stepped Cu(100) with a single Cu adatom and a close-packed step having Sn at every second edge position; r2SCAN+rVV10 (remark: this method missed its lab check on barriers; the adatom is metastable, as it's lower once it enters or rearranges the surface; the added element's arrangement is assumed); activation energy for adatom hopping on the upper terrace 0.621 eV; diffusion barrier for hopping along the lower step edge 0.418 eV; Ea for step descent by hopping (initial state at the upper step edge) 0.835 eV; Ehrlich–Schwoebel barrier for hopping (step-descent saddle energy minus terrace saddle energy) 0.343 eV; step-down diffusion barrier via atomic exchange, relative to the upper-edge site 0.244 eV; ES barrier for descent by exchange, E_saddle(step) − E_saddle(terrace) -0.247 eV
In-Zn-O in the amorphous phase (In:Zn at. ratio 2:1), O atom (of a hydroxyl; neighbours In at 2.19 Å (which has 5 O), In at 2.25 Å (6 O), In at 2.42 Å (6 O); H at 0.979 Å; 0.98 Å from the defect) at an O vacancy holding two H (charge +2; as one H on metal and a hydroxyl; the missing O was bonded to 4 In; nearest metals In at 2.1 Å, In at 2.2 Å, In at 2.7 Å, In at 3.1 Å and In at 3.5 Å); LAK ΔSCF on r2SCAN geometries (remark: a learned potential made the glass; without the cell's charged background, about 0.2 eV higher per unit of positive charge); ΔBE(O 1s) relative to the O mean in the defect-free film 1.61 eV